We ran DFT-PBEsol on rhombohedral lanthanum ferrite (R-3c) (+2% uniaxial strain along [11-20], other dimensions held) (remark: doubtful: the cells may differ in a second way, such as a distortion that only some of them made, so their differences needn't come from the stated change) and found that its density of states within about 0.2 eV of the Fermi level is 0.532 states/eV per atom, its spin polarisation near the Fermi level is -65.57 % and its energy relative to the unstrained cell is 3.299 meV/atom.
When S6SeTeV4 (P1) is calculated with rev-vdW-DF2, the net magnetic moment is 0.24 μB/atom.
We ran r²SCAN+rVV10 on MoPd8V (P4/m) and found that its formation energy is -0.15 eV/atom.
When ZrTi3S8 (R-3m) is calculated with rVV10 (remark: doubtful: the gap is so narrow that the bands may be crossed or inverted), the calculated band gap is 0.11 eV.
We ran DFT-r2SCAN on InPSTe2 (Imm2) and found that its lattice constant a is 4.009 Å, its lattice constant b is 5.710 Å, its lattice constant c is 24.45 Å, its density is 5.140 g/cm³, its mean distance to the nearest neighbour is 2.700 Å and its shortest distance from S to its first shell of neighbours is 2.608 Å.
When LaY4 (R-3m) is calculated with DFT-r2SCAN, the bulk modulus is 35 GPa.
When C14H14I2N2OZn (P-1) is calculated with r²SCAN+D3(BJ)-ATM, the formation energy is -0.21 eV/atom.
We ran SevenNet-0 (machine-learned potential) on CoMn3W2 (R-3m) and found that its bulk modulus is 269 GPa.